ordered Ta0.5Nb0.5B (Amm2, No. 38), +2% axial strain in the [100] direction by DFT-PBEsol => DOS within ~0.2 eV of EF 0.217 states/eV per atom, ΔE vs. the undeformed cell 6.334 meV per atom, tension-positive uniaxial stress 9.450 GPa